| Formula | Symmetry | System | Method | Average displacement of first-nearest-neighbor atoms away from the defect site [Å] | Largest displacement of a host atom [Å] |
|---|---|---|---|---|---|
| orthorhombic LiAlH4 | Cmm2 | neutral H monovacancy (site 1 of 2), 48-atom supercell at +0.75% (110) epitaxial strain | DFT (PBEsol) | 1.435 | 1.437 |